[PBEsol on r2SCAN geometries] reconstructed clean monoclinic HfO₂(001) after O → 2 Cl replacement at a density of 2.8 per nm², recoil ejection of HfCl from the surface, HfCl (bridging ligands included) kicked normal to and out of the surface, 5 Hf-O, 1 Hf-Cl and 1 Cl-Hf bonds to the surface, Hf lying 3.62 Å below the top atom, 1.06 nm² lateral cell, 0 K (remark: not checked against measurements): energy cost of removing a neutral HfCl group with both fragment and surface held rigid = 20.87 eV